Calculated properties

## MgZnSe2 in Pmc21, (010) surface, 14.2 Å film
HSE06 results
mean nearest-neighbour (NN) spacing: 2.484 Å
film thickness t from the outermost nuclear positions: 12.26 Å
minimum nearest-neighbour distance: 2.459 Å

## tetragonal CdTl2GeSe4 in I-42m, (001) facet, 10.0 Å thick layer
r²SCAN results
mean nearest-neighbour (NN) spacing: 2.640 Å
film thickness t from the outermost nuclear positions: 9.512 Å
minimum nearest-neighbour distance: 2.328 Å